Computed values

| formula | symmetry | functional | E_form [eV atom⁻¹] |
|---|---|---|---|
| CaPbP2Se6 | Pc, No. 7 | r2SCAN+rVV10 | -0.7 |